HSE06 predicts that a Tiᵢ center in 4H-SiC (4H polytype, charge +1, spin 3/2, about C3v symmetry, nucleus: C with 4 Si at 1.79 to 1.89 Å, 4.0 Å from the atom with the most spin, mean of 3 alike) has a principal ¹³C hyperfine coupling constant of smallest magnitude of 3.22 MHz, a principal ¹³C hyperfine coupling constant of intermediate magnitude of 3.33 MHz, a largest-magnitude principal value of the ¹³C hyperfine tensor of 4.94 MHz and a core-polarization correction to the ¹³C Fermi-contact hyperfine coupling of -0.26 MHz.

HSE06 gives the (O_{C} + V_{C}) complex in diamond (C) (charge -2, spin 1, about Cs symmetry, nucleus: C with 4 C at 1.54 to 1.55 Å, 4.42 Å from the atom with the most spin, mean of 2 alike) a principal ¹³C hyperfine coupling constant of smallest magnitude of 11.9 MHz, a principal ¹³C hyperfine coupling constant of intermediate magnitude of 12.0 MHz, a largest-magnitude principal value of the ¹³C hyperfine tensor of 17.0 MHz and a core-polarization correction to the ¹³C Fermi-contact hyperfine coupling of -1.52 MHz.